- surface dissociation step AlClI2* + * → AlClI* + I* on Al/Sc-terminated Al3Sc(111): r2SCAN+rVV10//rev-vdW-DF2 (remark: the same calculation in rev-vdW-DF2 missed its lab check) energy barrier for the surface reaction from the adsorbed initial state 0.07 eV, TS energy vs. gas-phase reactant -2.27 eV
- loss of one H atom from adsorbed CH3NC to the Ru(0001) surface, leaving CH2NC* and H*: rev-vdW-DF2 (remark: this method missed its lab check) energy barrier for the surface reaction from the adsorbed initial state 0.73 eV
- the reaction BHCl2* → BCl2* + H* on Mo(111): optB88-vdW//rev-vdW-DF2 (remark: the same calculation in rev-vdW-DF2 missed its lab check; further bonds break past the saddle) energy barrier for the surface reaction from the adsorbed initial state 0.76 eV, TS energy vs. gas-phase reactant -1.74 eV
- surface reaction (CH3)3CN(a) → CH3C(CH2)(CH3)N(a) + H(a) on the N termination of ε-TaN(10-11): rev-vdW-DF2 (remark: this method missed its lab check) energy barrier for the surface reaction from the adsorbed initial state 1.10 eV
- H atom transfer from adsorbed N(CH3)2 to the Al-terminated θ-CuAl2(001) surface, leaving CH3NCH2*: optB88-vdW//rev-vdW-DF2 (remark: the same calculation in rev-vdW-DF2 missed its lab check; the barrier may be too low, as DFT didn't follow the whole path) energy barrier for the surface reaction from the adsorbed initial state 0.91 eV
- loss of one O atom from adsorbed N2O to the Cu(111) surface, leaving N2* and O*: optB88-vdW//rev-vdW-DF2 (remark: the same calculation in rev-vdW-DF2 missed its lab check; the saddle is mainly another motion than the bond's breaking) energy barrier for the surface reaction from the adsorbed initial state 0.26 eV, TS energy vs. gas-phase reactant 0.06 eV
- fragmentation of Si(CH3)2(OC(CH3)(CHC(CH3)(O))) adsorbed on Co(0001) into the surface species Si(CH3)2 and 2,4-pentanedionate, acac: acetylacetonate: optB88-vdW//rev-vdW-DF2 (remark: the same calculation in rev-vdW-DF2 missed its lab check) energy barrier for the surface reaction from the adsorbed initial state 0.81 eV
- loss of one N atom from adsorbed CH3N to the Rh(111) surface, leaving CH3* and N*: r2SCAN+rVV10//rev-vdW-DF2 (remark: the same calculation in rev-vdW-DF2 missed its lab check; the slab's lower magnetic state isn't used) energy barrier for the surface reaction from the adsorbed initial state 1.62 eV
- reaction AlCpCl2* → AlCpCl* + Cl* on Al/Ni-terminated NiAl(110): r2SCAN+rVV10//rev-vdW-DF2 (remark: the same calculation in rev-vdW-DF2 missed its lab check) energy barrier for the surface reaction from the adsorbed initial state 0.31 eV, TS energy vs. gas-phase reactant -1.38 eV
- the reaction SiH2CH3* → CH3* + SiH2* on Ni(111): RPBE//rev-vdW-DF2 energy barrier for the surface reaction from the adsorbed initial state 1.22 eV
- CHNH2 dissociation into NH2 and CH on the Si-terminated (011) surface of MnP-type RhSi (lattice axes b < a < c): optB88-vdW//rev-vdW-DF2 (remark: the same calculation in rev-vdW-DF2 missed its lab check) energy barrier for the surface reaction from the adsorbed initial state 0.89 eV
- elementary step NH* → H* + N* on NH/Ir(111) (7.8 NH nm⁻² preadsorbed), supercell area of 1.03 nm²: r2SCAN+rVV10//rev-vdW-DF2 (remark: the same calculation in rev-vdW-DF2 missed its lab check on clean surfaces' barriers) energy barrier for the surface reaction from the adsorbed initial state 1.08 eV, E_a of the reverse step, with the products adsorbed apart as the reference 1.28 eV, transition-state destabilisation relative to the clean surface, both energies referenced to the gas (positive = less stable) 1.09 eV
- *AlH3F → *AlH3 + *F on Al3Ti(110) (Al-terminated): r2SCAN+rVV10//rev-vdW-DF2 (remark: the same calculation in rev-vdW-DF2 missed its lab check) energy barrier for the surface reaction from the adsorbed initial state 0.49 eV
- COH* dissociation into OH* and C* on the Si-terminated NbSi2(10-12) surface: r2SCAN+rVV10//rev-vdW-DF2 (remark: the same calculation in rev-vdW-DF2 missed its lab check) energy barrier for the surface reaction from the adsorbed initial state 0.70 eV
- *CH3CH(CH3)N → *CH3C(CH3)N + *H on CoSi2(111) (Si-terminated): RPBE//rev-vdW-DF2 energy barrier for the surface reaction from the adsorbed initial state 0.59 eV
- the reaction CH3I* → CH3* + I* on Al/Rh-terminated RhAl(110): optB88-vdW//rev-vdW-DF2 (remark: the same calculation in rev-vdW-DF2 missed its lab check) energy barrier for the surface reaction from the adsorbed initial state 0.68 eV, TS energy vs. gas-phase reactant -0.24 eV
- *CHCHCHCHCH → *CHCHCCHCH + *H on NiSi2(111) (Si-terminated): optB88-vdW//rev-vdW-DF2 (remark: the same calculation in rev-vdW-DF2 missed its lab check) energy barrier for the surface reaction from the adsorbed initial state 1.09 eV
- elementary step C2H5* → C2H4* + H* on the Al-terminated (100) surface of RuAl at a preadsorbed Al coverage of 9.3 nm⁻², supercell area of 1.07 nm²: r2SCAN+rVV10//rev-vdW-DF2 (remark: the same calculation in rev-vdW-DF2 missed its lab check on clean surfaces' barriers) energy barrier for the surface reaction from the adsorbed initial state 1.53 eV, E_a of the reverse step, with the products adsorbed apart as the reference 1.19 eV, transition-state destabilisation relative to the clean surface, both energies referenced to the gas (positive = less stable) 0.11 eV
- dissociation step SiCl2SiCl3(a) → SiCl3(a) + SiCl2(a) on the Si-terminated C49-TiSi2(021) slab (bulk cell with a < c < b): r2SCAN+rVV10//rev-vdW-DF2 (remark: the same calculation in rev-vdW-DF2 missed its lab check) energy barrier for the surface reaction from the adsorbed initial state 0.75 eV
- reaction AlCpI* → Al(Cp)* + I* on Al/Co-terminated CoAl(110): r2SCAN+rVV10//rev-vdW-DF2 (remark: the same calculation in rev-vdW-DF2 missed its lab check; close to its periodic image, so may depend on the cell's size; an earlier saddle may be higher; the slab's lower magnetic state isn't used) energy barrier for the surface reaction from the adsorbed initial state 0.43 eV
- H loss from CH3CH2CH2CH3* to give CH3CH2CH2CH2* and H* on the Si-terminated (10-11) facet of hexagonal-phase MoSi2: optB88-vdW//rev-vdW-DF2 (remark: the same calculation in rev-vdW-DF2 missed its lab check) energy barrier for the surface reaction from the adsorbed initial state 1.62 eV, TS energy vs. gas-phase reactant 1.12 eV